DFT results

PBEsol on HSE06 geometries run on 2H-aluminum nitride, Zn-Ge pair (ZnAl–GeAl), charge +1, spin 1/2, about C1 symmetry, nucleus: Al with 4 N at 1.87 to 1.90 Å, 1.9 Å from the atom with the most spin, the lower in isotropic coupling's size of 2 such finished: e²qQ/h of ²⁷Al = 4.34 MHz, ∫(ρ↑ − ρ↓) dV over the atom's Voronoi cell = 0.000 electrons